Simulation summary

Cs2Tl3Br5 [C2/m], neutral interstitial F atom, supercell of 30 atoms by vdW-DF-C09 => calculated largest energy gap near the Fermi level 2.813 eV, calculated HOMO-LUMO gap 0.000 eV
Sr3ZrFe2O9 [P-3m1], neutral Sr vacancy (site 1 of 2), 45-atom simulation cell, with respect to the elemental phases by hybrid DFT (HSE06) (remark: doubtful: it includes the strain energy of another functional's geometry) => E_form 9.5 eV
2H delafossite silver aluminate, Cr dopant on an Ag site, sublattice concentration 1/8 by PBEsol+SOC => net spin magnetic moment per cell 4.99 Bohr magnetons, largest on-site spin moment 3.833 Bohr magnetons, maximum absolute m_orb over all atomic sites 0.016 Bohr magnetons
TaW2S4Se2 [Cm], neutral Se vacancy (next to 1 Ta and 2 W), supercell of 27 atoms by BEEF-vdW => D(E) averaged from about 0.4 eV below to about 0.4 eV above E_F 0.407 states/eV per atom
MoAl5 [P6322], vanadium dopant on a Mo site, sublattice concentration 1/6 by DFT (r2SCAN) => D(E) averaged from about 0.4 eV below to about 0.4 eV above E_F 0.209 states/eV per atom
MgCu2Zn4(0001) slab [R-3m], t_film = 18.5 Å by DFT (r2SCAN) => mean distance to the closest neighbouring atom 2.488 Å, film thickness (nucleus to nucleus) 17.89 Å, minimum distance between any two atoms 2.454 Å
A15 trimolybdenum silicide [Pm-3n], Ni dopant on a Si site, sublattice concentration 1/8 by PET-OMat-S (machine-learned potential) => substitution energy 0.8 eV
In3GaAl2P6 [Pm] by DFT (r2SCAN) => calculated largest energy gap near the Fermi level 1.804 eV, calculated HOMO-LUMO gap 1.804 eV
SrScAs(100) slab [I4/mmm], t_film = 8.7 Å by DFT (r2SCAN) => vacuum work function 3.1 eV
La6RhSn2 [P-62m], (10-10) surface, 7.3 Å film by BLYP => calculated VBM–CBM gap 0.0 eV
TiNi3Zn2(10-10) slab [P-3m1], t_film = 3.5 Å by DFT (LDA) => D(E) averaged from about 0.2 eV below to about 0.2 eV above E_F 0.566 states/eV per atom
NbCo5 [F-43m], neutral interstitial B atom, supercell of 24 atoms by HSE12s => D(E) averaged from about 0.4 eV below to about 0.4 eV above E_F 0.289 states/eV per atom, degree of spin polarisation around E_F 11.13 %, net spin magnetic moment per cell 34.99 Bohr magnetons, largest on-site spin moment 2.193 Bohr magnetons
Nb2Co3Zn2 [R-3m] by SOGGA (remark: doubtful: it includes the strain energy of another functional's geometry) => formation energy -0.1 eV per atom
15R-SiC [R3m], W substituting for Si (site 4 of 5), 1 in 35 by DFT (r2SCAN) => net spin magnetic moment per cell 2 Bohr magnetons
In4Al3P6As [P1], neutral As on the P site (site 3 of 6), 28-atom simulation cell, with respect to the elemental phases by PET-OMAD-S (machine-learned potential) => E_form 0.2 eV
BaN3Cl [P21/m], neutral interstitial Ar atom, supercell of 30 atoms by B1WC => calculated largest energy gap near the Fermi level 5.437 eV, calculated HOMO-LUMO gap 5.437 eV
K3Na3Pt3SbTe5 [P1], large pair separation by DFT (PBEsol) (remark: doubtful: the moment doesn't fit the electron count, so bands are partly filled on this k-mesh) => net spin magnetic moment per cell 1.623 Bohr magnetons, largest on-site spin moment 0.181 Bohr magnetons
hafnium germanate [C2/c], Rh dopant on a Ge site, sublattice concentration 1/4 by evGW@r2SCAN => calculated HOMO-LUMO gap 2.355 eV
Mn3IrPt11Ga [P4mm] by hybrid DFT (HSE06) => D(E) averaged from about 0.4 eV below to about 0.4 eV above E_F 0.464 states/eV per atom, degree of spin polarisation around E_F 10.65 %, largest on-site spin moment 4.337 Bohr magnetons
HfNbRh6 [P4/mmm] by DFT (r2SCAN) => density ρ 12.54 g/cc, mean distance to the closest neighbouring atom 2.729 Å, mean bond length at the Nb site for 12-fold coordination 2.737 Å, mean bond length at the Hf site for 12-fold coordination 2.764 Å
NaBeP [P-6m2], Al dopant on a Be site, sublattice concentration 1/12 by DFT (r2SCAN) => unit-cell parameter a 3.690 Å, unit-cell parameter c 4.466 Å, average distance from the dopant site to its 3 nearest neighbors 2.270 Å, ΔV_atom/V_atom 1.657 %
Ruddlesden–Popper Sr2LaMn2O7 by PBEsol+DMFT => largest screened d-shell local moment in the paramagnetic phase 3.388 Bohr magnetons, maximum short-time (τ = 0) d-shell moment 3.563 Bohr magnetons
Ca3Zn4(010) slab [Immm], t_film = 8.8 Å by r2SCAN+rVV10 => D(E) averaged from about 0.2 eV below to about 0.2 eV above E_F 0.783 states/eV per atom
indium(III) telluride [Cm], Se dopant on a Te site (3-fold site), sublattice concentration 1/21 by DFT (r2SCAN) (remark: doubtful: it includes the strain energy of another functional's geometry) => substitution energy -0.3 eV